Simulation summary

C₆H₆_ad + O_ad → cyclo[CCHCHCHCHCH]_ad + OH_ad on Ru(101̄5)
functional: optB88-vdW//rev-vdW-DF2
remark: not checked against measurements
reaction energy with each species adsorbed separately: 0.24 eV

a shorted capacitor of tetragonal (P4mm) BaTiO3 (001) between SrO-ended SrRuO3(001) electrodes, 25 cation planes thick, ending in TiO2, cubic perovskite SrRuO3 strained to fit the film, abrupt single-domain model
functional: r²SCAN+rVV10
remark: not checked against measurements; a band edge is near the Fermi level in r2SCAN+rVV10, so carriers may spill into the film
film-center-to-bulk ratio of out-of-plane polarization: 78 %

clean (100) surface of TiN, surface Ti atom (bonded to 5 N, and to N of the adsorbate; 0.1 Å below the adsorbate-free surface's top heavy atom) beside intact adsorbed Hf(NMe2)4, coverage 0.86 per nm²
functional: r²SCAN ΔSCF on r²SCAN+rVV10 geometries
remark: its lab check passed, but had no case like this; its calibration, in a metal, may not carry over
Ti 2p3/2 BE (vs. E_F, one-point calibration to experiment): 454.63 eV

cleavage of adsorbed CH₃NC(CH₃)(O)NCH₃ into a surface-bound N,N'-dimethylacetamidinate ligand and one oxygen adatom on Rh(111), Me-amd: N,N'-dimethylacetamidinate
functional: r²SCAN+rVV10//rev-vdW-DF2
remark: not checked against measurements; the slab's lower magnetic state isn't used
reaction energy with each species adsorbed separately: -0.98 eV

*RhCl(PF₃)₂ + *AlI₃ → *Rh(PF₃)₂ + *AlClI₃ on the mixed Al/Rh-terminated RhAl(110) surface
functional: harmonic transition-state theory on RPBE//rev-vdW-DF2
remark: only an estimate, as no saddle converged; further bonds break past the saddle
log10 of the forward reaction rate per site in s⁻¹ at unit coverages and 200 °C: 6.4
log10 of the forward reaction rate per site in s⁻¹ at unit coverages and 300 °C: 7.4
log10 of the forward reaction rate per site in s⁻¹ at unit coverages and 400 °C: 8.2
log10 of the reverse reaction rate per site in s⁻¹ at unit coverages and 300 °C: 2.1

Al₂O₃(0001) (α phase, clean surface), surface Al atom (bonded to 3 O, and to N of the adsorbate; 0.5 Å above the adsorbate-free surface's top heavy atom) beside the adsorbed product of the step SiMe3(NMe2) → SiMe3* + NMe2*, coverage 0.73 per nm²
functional: r²SCAN ΔSCF on r²SCAN+rVV10 geometries
remark: its lab check passed, but had no case like this; its calibration, in a metal, may not carry over; the product may have lower forms
Al 2p3/2 binding energy (referenced to the vacuum level of the adsorbate-free surface, calibrated to one measured line): 77.10 eV

gas-phase dissociative ionization e⁻ + InMe2(OMe) → InMe(OMe) + CH3⁺ + 2 e⁻
functional: PBE0-D3(BJ)//ωB97X-D3(BJ)
remark: not checked against measurements
0 K thermochemical limit for the reaction: 12.51 eV

hafnon (hafnium silicate), Mn_Hf, in its lowest form at each charge
functional: DFT (r2SCAN)
remark: not checked against measurements
(-/0) level relative to the valence band maximum: 1.10 eV
pressure coefficient of the energy separation from the VBM up to the (0/-1) level: 17 meV/GPa
pressure coefficient of the energy separation from the (0/-1) level up to the CBM: 8 meV/GPa

GaN, layered hexagonal, buckling suppressed by constraint, Er dopant on 25% of cation sites, stress-free, one quasi-random Ga36Er12N48 cell
functional: DFT-PBEsol
remark: not checked against measurements
cell parameter a: 3.477 Å
unit-cell edge c: 4.724 Å

amorphous Ga-Zn-O with Ga:Zn = 1:5, O atom (bonded to 1 Ga and 2 Zn at 1.81 to 1.96 Å), defect-free, quenched sample 2
functional: r²SCAN with semicore states
remark: such values missed their lab check; a learned potential made the glass
C_Q(¹⁷O): 4.93 MHz

polar orthorhombic (Pca21) Hf₀.₅Zr₀.₅O₂ with Sn on 18.8% of the cation sites, stress-free, one quasi-random Hf13Zr13Sn6O64 cell, uniform polarization reversal with oxygen crossing the cation planes, through Pbcm
functional: r²SCAN+rVV10
remark: this method missed its lab check; real films switch at far lower fields
ideal coercive field from the steepest point of the switching energy profile, forward: 14.6 MV/cm
E_c (intrinsic, max. path slope, backward): 14.6 MV/cm

monoclinic hafnium oxide (space group No. 14), Si_Hf–Nᵢ center, charge +1
functional: DFT (r2SCAN)
net atomic charge from Bader analysis for one O atom 3.9 Å from the center of the defect: -1.34 e
net atomic charge from Bader analysis for one O atom 4.0 Å from the center of the defect: -1.30 e
net atomic charge from Bader analysis for one O atom 4.3 Å from the center of the defect: -1.34 e

B3-type AlN with In at 41.7% cation-site occupancy, stress-free, one quasi-random Al28In20N48 cell
functional: DFT (r2SCAN)
remark: not checked against measurements
energy relative to the wurtzite phase: 8.0 meV per formula unit

V_O near the interfaces of a HfO₂/SiO₂ bilayer on Si(001), 0.7 Å into the amorphous SiO2 from interface 1, the upper (001) face of Si against SiO2, total charge 0, reaction: Si-Si + HF → Si-F + H-Si
functional: RPBE + transition-state theory with a kT/h prefactor
remark: one path at one site in one model; an end point may not be fully relaxed; not checked against measurements
log10 k_−1 (k_−1 in s⁻¹, reverse step, ZPE-corrected) at 125 °C: -17.2
log10 k_−1 (k_−1 in s⁻¹, reverse step, ZPE-corrected) at 400 °C: -4.6

the gas-phase reaction P(NMe2)3 + H2O → P(NMe2)2(OH) + HNMe2
functional: CCSD(T)//PBE0-D3(BJ)
remark: not checked against measurements; the barrier from the reactants' complex may be much higher
single-step enthalpy of the transition state relative to separated reactants at 298 K: 124.1 kJ mol⁻¹

abstraction SiH₄(g) + O(g) → SiH₃(g) + OH(g)
functional: transition-state theory with Eckart tunneling on ωB97M-V//ωB97X-D3(BJ)
remark: a structure keeps a stray imaginary mode
log₁₀ of the second-order rate constant (cm³ molecule⁻¹ s⁻¹) in the infinite-pressure limit at 100 °C: -11.3
log₁₀ of the second-order rate constant (cm³ molecule⁻¹ s⁻¹) in the infinite-pressure limit at 200 °C: -11.1
log₁₀ of the second-order rate constant (cm³ molecule⁻¹ s⁻¹) in the infinite-pressure limit at 300 °C: -10.9
log₁₀ of the second-order rate constant (cm³ molecule⁻¹ s⁻¹) in the infinite-pressure limit at 400 °C: -10.8

SiH-NH + F⁻ reaction (aq, Si–N cleavage, corner site of the Si₄(NH)₆ cage model of silicon nitride, other corners bearing H), 3 further explicit waters, etchant at 1 mol/L, associative path
functional: ωB97M-V/SMD//B3LYP-D4
remark: this method missed its lab check
E_el(reactant complex) − E_el(separated reactants): -41.2 kJ mol⁻¹
ΔE_elec of TS1 (Si-F formation) vs. separated reactants: -25.2 kJ mol⁻¹
electronic energy of the first intermediate (adduct) relative to the separated reactants: -47.4 kJ mol⁻¹
E_el(TS2, H transfer) − E_el(separated reactants): -15.7 kJ mol⁻¹
ΔE_el(separated reactants → adduct IM2): -36.9 kJ mol⁻¹
electronic energy ΔE of the third TS (rupture of the Si–N bond) measured from the isolated reactants: -33.9 kJ mol⁻¹

otherwise H-covered Si(111), gain peak (mostly the symmetric Si-H stretch of SiH3 bonded to Si) in the infrared difference spectrum (after less before, reacting groups only, field normal to the surface, 20 cm-1 line width) of the step SiH4(g) → SiH3* + H* (at two neighbouring top atoms (bare Si and bare Si)), 1.2 nm² cell
functional: r²SCAN+rVV10
remark: the product may have lower forms
wave number (harmonic): 2199 cm-1

gaseous hydridodimethylaluminium (AlHMe2), Al atom (bonded to H and 2 C), isolated molecule
functional: r²SCAN ΔSCF on r²SCAN+rVV10 geometries
remark: its lab check passed, but lacked some of these elements; its calibration, in a metal, may not carry over
Al 2p3/2 binding energy (referenced to the vacuum level, calibrated to one measured line): 79.80 eV

amorphous Si₃N₄ with surface densities of 4.3 NH₂ and 4.3 NH per nm², reaction N-H* + Ru(EtCp)(dmpd) → N-Ru(dmpd)* + EtCpH (Ru(EtCp)(dmpd) = (2,4-dimethylpentadienyl)(ethylcyclopentadienyl)ruthenium) at a full inhibitor layer of acetic acid (bound by AcOH + NH2* → C2H3O2* + NH3; 4.3 per nm²), 1.16 nm² cell
functional: HSE06-D3(BJ)//r²SCAN+rVV10
remark: not checked against measurements; a spectator ligand has slipped on or left its metal; its edge-sharing tetrahedra may be unusually reactive; one patch of a glass that a learned potential made; the slab has a lower form
transition-state level, with the zero of energy at the separated reactants: 2.79 eV
ΔE‡ (from the adsorbed state): 3.79 eV
ΔE‡ shift of the TS level by the inhibitor (inhibited − uninhibited, best site on each): 1.60 eV
reaction energy from the separated reactants to the adsorbed products: 2.75 eV

gaseous MoCl3(NCMe)2, name: bis(acetonitrile)trichloromolybdenum
functional: ωB97M-V//ωB97X-D3(BJ)
E(cation//cation) − E(cation//neutral): -0.58 eV
E_anion(relaxed, weakly bound fragments) − E_anion(neutral geometry): -1.05 eV

V_O near the a-HfO₂/a-In₃GaZn₂O₈ interface, 2.9 Å into the amorphous In3GaZn2O8 from interface 1, total charge 0, reaction: the O vacancy + H2 → 2 H on its cations
functional: hybrid DFT (HSE06)
remark: one path at one site in one model; not checked against measurements
transition-state energy, E_TS, with the bare neutral site and H₂ in the gas phase as the energy zero: 2.21 eV
final-state energy relative to the isolated neutral site and gas-phase H₂: 0.97 eV

gas-phase reaction ZrCp(NEtMe)3 → ZrCp(NEtMe)2 + NEtMe
functional: a collision-limit estimate on ωB97M-V//PBE0-D3(BJ)
remark: not checked against measurements
log₁₀ of the upper-bound high-pressure-limit rate coefficient in s⁻¹ at 200 °C: -17.1
log₁₀ of the upper-bound high-pressure-limit rate coefficient in s⁻¹ at 300 °C: -10.6
log₁₀ of the upper-bound high-pressure-limit rate coefficient in s⁻¹ at 400 °C: -6.0

gaseous Si(O)H, name: hydridooxosilicon
functional: ωB97M-V//ωB97X-D3(BJ)
O 2p weight in the excess-electron MO of the relaxed anion: 30 %
Si 3p weight in the excess-electron MO of the relaxed anion: 28 %
Si 3s weight in the excess-electron MO of the relaxed anion: 19 %
H 1s weight in the excess-electron MO of the relaxed anion: 18 %
portion of the geometry-optimised anion's extra-electron orbital falling outside the shells occupied in the free atoms: 5 %
rms radius of the anion orbital holding the extra electron after geometry relaxation: 1.8 Å

an adlayer of atomic Cl on Ni-terminated δ-Ni2Si(100) (axes b < a < c), 1.05 nm² cell
functional: optB88-vdW//rev-vdW-DF2
remark: not checked against measurements; the surface itself rearranges; at best metastable in rev-vdW-DF2
average formation energy per adsorbate at a coverage of 11.5 nm⁻², relative to gas-phase Cl₂: -1.35 eV
average formation energy per adsorbate at a coverage of 12.4 nm⁻², relative to gas-phase Cl₂: -1.15 eV

polar orthorhombic (Pca21) ZrO2 with Gd on 6.25% of the cation sites and compensating vacancies on 1.56% of the O sites, clamped to the polar phase's (111) plane at -2% biaxial strain, in its own lowest orientation, one quasi-random Zr30Gd2O63 cell
functional: r²SCAN+rVV10
remark: not checked against measurements; the polar phase is strongly distorted; the best-oriented polar phase is strongly distorted
relative energy with respect to the ferroelectric Pca2_1 film: 0.0 meV per formula unit

a-InGaZnO₄ model prepared by cooling at 3 K/ps, H atom (neighbours Zn at 1.76 Å (which has 4 O), In at 1.98 Å (6 O), Zn at 2.12 Å (4 O); nearest O at 2.52 and 2.56 Å) at interstitial H (charge -1; as H on metal; nearest metals Zn at 1.8 Å, In at 2.0 Å, Zn at 2.1 Å, Ga at 3.1 Å and Ga at 3.4 Å)
functional: LAK on r²SCAN geometries
remark: such values missed their lab check, which had only other elements; a learned potential made the glass; usually not the lowest form at this charge; includes a lasting rearrangement of the glass
²H NMR quadrupolar coupling parameter C_Q: 0.029 MHz
η_Q: 0.66

purple plague (AuAl₂) (space group No. 225), randomly distributed substitutional Al on Au sites, 5.8 per 100 lattice sites, or 17% of the Au sites
functional: DFT-PBEsol
DOS at E_F: 0.26 states/(eV atom)

single platinum atom substituted into the palladium lattice 3.9 Å beneath the (100) face
functional: rev-vdW-DF2
remark: this method missed its lab check on pure metals
ΔE_sub (Pt from Pt(s), Pd to Pd(s)): -0.10 eV

two-atom system of uncharged W and Re in free space, lowest electronic state found, spin-unrestricted
functional: scalar-relativistic r²SCAN
expectation value of S² at a separation of 1 Å: 1.26
expectation value of S² at a separation of 1.1 Å: 1.20
expectation value of S² at a separation of 1.2 Å: 0.76
expectation value of S² at a separation of 1.3 Å: 0.75
expectation value of S² at a separation of 1.4 Å: 0.76
expectation value of S² at a separation of 1.5 Å: 0.76

non-polar orthorhombic (Pbcn) HfO2 with Si on 6.25% of the cation sites, clamped to the polar phase's (111) plane at +2% biaxial strain, in its own lowest orientation, one quasi-random Hf30Si2O64 cell
functional: r²SCAN+rVV10
average AIM (Bader) charge of Si: 3.31 e
average AIM (Bader) charge of Hf: 2.74 e
average AIM (Bader) charge of O: -1.39 e

elementary step CH₂CH* + * → C₂H₂* + H* on TaSi₂(101̄2) with Si termination
functional: rev-vdW-DF2
remark: not checked against measurements
reaction energy with each species adsorbed separately: -0.04 eV